Simulation summary

1. MoReSe$_4$ (P$\bar{3}$m1): PBE+D3(BJ) formation energy from the elements -0.39 eV/atom
2. beta-MoSi$_2$: LDA formation energy from the elements -0.56 eV/atom; vs observed: MoSi2 (I4/mmm): formation enthalpy -31.48 kcal/mol (298 K)
3. SnSi5 (I-4m2): LAK formation energy from the elements 0.12 eV/atom
4. WSn$_3$S$_7$Se (P3m1): rev-vdW-DF2 formation energy from the elements -0.45 eV/atom
5. spinel MgLu$_2$Se$_4$: PET-OMat-S (machine-learned potential) formation energy from the elements -1.68 eV/atom
6. Rb$_5$AgSe$_3$ (P$\bar{6}$2m): GGA-PBE formation energy from the elements -0.84 eV/atom
7. InGa$_2$Al$_3$Sb$_6$ (P31m): GGA-PBE formation energy from the elements -0.15 eV/atom
8. HfTiSe$_2$Te$_2$ (P2/m): MACE-MPA-0 (machine-learned potential) formation energy from the elements -0.99 eV/atom
9. PtMo₂ReS₈ (P3m1): SevenNet-l3i5 (machine-learned potential) (remark: doubtful: it includes the strain energy of another functional's geometry) formation energy from the elements -0.44 eV/atom
10. CdZnO$_2$ (P3m1): PBEsol+D3 (remark: doubtful: it includes the strain energy of another functional's geometry) formation energy from the elements -1.26 eV/atom
11. Hf$_2$ZrSiS$_8$ (Cm): GGA-PBE formation energy from the elements -1.14 eV/atom
12. In$_2$NAs (P3m1): LDA formation energy from the elements 0.04 eV/atom